Simulation summary

* BaW2TeO9 in P21, W on Te's site, in the growth that favours it most: r2SCAN with HSE06 band edges formation energy with Fermi level at valence band top (charge +2) -2.95 eV, formation energy with Fermi level at valence band top (charge +1) 0.46 eV, formation energy with Fermi level at valence band top (charge 0) 4.15 eV, formation energy with Fermi level at valence band top (charge -1) 8.11 eV, formation energy with Fermi level at valence band top (charge -2) 12.17 eV
* W2O3(PO4)2 in Pnma, #62, Sb on the W site, Wyckoff 4c, x = 0.2, y = 0.25, z = 0.6, in the chemical potential limit that most favors the defect: r2SCAN with HSE06 band edges formation energy with Fermi level at valence band top (charge +1) 0.86 eV, formation energy with Fermi level at valence band top (charge 0) 2.20 eV, formation energy with Fermi level at valence band top (charge -1) 4.92 eV
* NaW2O5(AsO4) in P2_12_12_1, #19, W on the As site, at the allowed chemical potentials that minimize its formation energy: r2SCAN with HSE06 band edges (remark: further charges may be stable) formation energy with Fermi level at valence band top (charge +1) -1.88 eV
* Ca4NiO6 in R-3c, #167, Ni self-interstitial, assuming phase equilibrium with the bulk decomposition products: r2SCAN with HSE06 band edges (remark: further charges may be stable) formation energy with Fermi level at valence band top (charge +3) 0.28 eV, formation energy with Fermi level at valence band top (charge +2) 0.69 eV
* Hf2N2S in Immm, #71, N self-interstitial, at the allowed chemical potentials that minimize its formation energy: r2SCAN with HSE06 band edges formation energy with Fermi level at valence band top (charge +3) 1.81 eV
* Bi2Ti4O11 in C2/c, Ti on Bi's site, in the growth that favours it most: r2SCAN with HSE06 band edges (remark: further charges may be stable) formation energy with Fermi level at valence band top (charge +1) -0.52 eV
* lithium metatantalate in Pnma, #62, Li on the Ta site, at the allowed chemical potentials that minimize its formation energy: r2SCAN with HSE06 band edges (remark: further charges may be stable) formation energy with Fermi level at valence band top (charge 0) 5.38 eV, formation energy with Fermi level at valence band top (charge -1) 6.74 eV, formation energy with Fermi level at valence band top (charge -2) 8.61 eV, formation energy with Fermi level at valence band top (charge -3) 10.02 eV, formation energy with Fermi level at valence band top (charge -4) 11.58 eV
* SrCaNF in R3m, #160, N on the F site, at the allowed chemical potentials that minimize its formation energy: r2SCAN with HSE06 band edges (remark: further charges may be stable) formation energy with Fermi level at valence band top (charge -1) 2.46 eV, formation energy with Fermi level at valence band top (charge -2) 3.75 eV
* wolframite InTaO4 in P2/c, interstitial Ta, in the growth that favours it most: r2SCAN with HSE06 band edges (remark: further charges may be stable) formation energy with Fermi level at valence band top (charge +2) -1.99 eV
* orthorhombic calcium zirconium trioxide, Fe on the Zr site, at the allowed chemical potentials that minimize its formation energy: r2SCAN with HSE06 band edges formation energy with Fermi level at valence band top (charge +2) -1.75 eV, formation energy with Fermi level at valence band top (charge +1) -1.02 eV, formation energy with Fermi level at valence band top (charge 0) 0.98 eV
* SrCa4O5 in C2/m, interstitial Ca, in the growth that favours it most: r2SCAN with HSE06 band edges formation energy with Fermi level at valence band top (charge +2) -1.99 eV
* aluminium orthovanadate in P-1, #2, O self-interstitial, at the allowed chemical potentials that minimize its formation energy: r2SCAN with HSE06 band edges formation energy with Fermi level at valence band top (charge +3) 0.52 eV
* BiCuW2O8 in P-1, F on O's site, site 2i at 0.5 0.73 0.92, in the growth that favours it most: r2SCAN with HSE06 band edges (remark: further charges may be stable) formation energy with Fermi level at valence band top (charge +1) -0.14 eV
* PbAs2O6 in P-31m, Pb vacancy, in the growth that favours it most: r2SCAN with HSE06 band edges formation energy with Fermi level at valence band top (charge -1) 4.08 eV
* palmierite-type barium orthovanadate, N on the O site, Wyckoff 6c, x = 0, y = 0, z = 0.33, in the chemical potential limit that most favors the defect: r2SCAN with HSE06 band edges formation energy with Fermi level at valence band top (charge +1) -0.05 eV
* C-type scandium sesquioxide, Fe interstitial, at the allowed chemical potentials that minimize its formation energy: r2SCAN with HSE06 band edges (remark: further charges may be stable) formation energy with Fermi level at valence band top (charge +1) -0.05 eV